Computed values

According to PET-MAD-S 1.6 (machine-learned potential), Pb3Zn2Te5 (R-3m) has a formation energy of -0.4 eV/atom.
At the B3LYP level, CdZnSi2O6 (P3m1) shows a theoretical smallest direct gap of 2.049 eV and a median energy of the optical transitions of 11.35 eV.
At the PBEsol level, RuSi (Fm-3m) shows a volume of 14 Å³/atom.
At the LDA level, CaHgAs (P6_3/mmc) shows a density of states within about 0.2 eV of the Fermi level of 0.421 states/eV per atom.
At the r2SCAN level, CaLaIr4As4 (P4/mmm) (+4.5% (001) biaxial strain, out-of-plane dimension fixed) shows a density of states within about 0.2 eV of the Fermi level of 0.591 states/eV per atom, an energy relative to the unstrained cell of 70.36 meV/atom and a mean in-plane stress, positive in tension of 11.60 GPa.
According to HSE06, BiTeSe3 (P2_1/m) has a density of states within about 0.2 eV of the Fermi level of 0.261 states/eV per atom.
At the HSE06 level, NiPSiO (Pmc2_1) shows a theoretical band gap of 0.0 eV.
According to rev-vdW-DF2, ordered Sn0.25Ge0.75P (C2/m) has a volume of 23 Å³/atom.
According to SCAN, PtMoTe4 (C2/m) (remark: doubtful: it includes the strain energy of another functional's geometry) has a formation energy of -0.2 eV/atom.
According to r2SCAN+D3(BJ), carbon dioxide-III (+2.25% (010) biaxial strain, out-of-plane dimension fixed) has a lowest optical phonon at the zone centre (negative if imaginary) of 51.64 cm⁻¹.
At the LDA level, titanium monosilicide (P2_13) (in the MnSi lattice) shows a density of states within about 0.2 eV of the Fermi level of 0.672 states/eV per atom.
At the LDA level, C4Cl6 (C2/m) (at p = 1.5 GPa) (remark: doubtful) shows an electron effective mass of 1.54 m_e.